N on O's site next to Ta on Hf's site in monoclinic HfO2 in P21/c (in its lowest form at each charge) was studied in DD-r2SCAN (remark: not checked against measurements), where its lowest principal value of the elastic dipole (positive if it expands the crystal) (charge 0) equals -5.5 eV, its middle principal value of the elastic dipole (positive if it expands the crystal) (charge 0) equals -2.9 eV and its highest principal value of the elastic dipole (positive if it expands the crystal) (charge 0) equals -1.5 eV. Within r2SCAN, P on Si's site with added H near the interface of nitrided SiO2 on the polar faces of 4H-SiC (depth 3.3 Å into 4H-SiC measured from interface 1, the (0001) Si face of 4H-SiC facing nitrided SiO2) (remark: one site in one model; shallow levels aren't counted; the passivant doesn't stay bonded at the defect; its depth differs with its charge) is found to have a stable charge with the Fermi level at the VBM of 4H-SiC of 2 e and a stable charge with the Fermi level at the CBM of 4H-SiC of 0.00 e. N2H4* → NH2NH* + H* on Rh(111) at a MeCp precoverage of 1.9 nm⁻² (supercell area of 1.57 nm²) was studied in rev-vdW-DF2 (remark: this method missed its lab check on clean surfaces' barriers; any barrier to entering the layer is left out), where its energy of the transition state relative to the gas-phase reactant equals -0.43 eV. A Mg-on-Mo substitution (Mg_{Mo}) in Mo3Al in Pm-3n was studied in r2SCAN, where its Bader charge of Mg equals 1.57 e, its magnetic moment of Mg equals 0 μB, its relaxation volume equals 3.3 Å³, its shortest Mg-Mo distance equals 2.56 Å and its shortest Mg-Al distance equals 2.75 Å.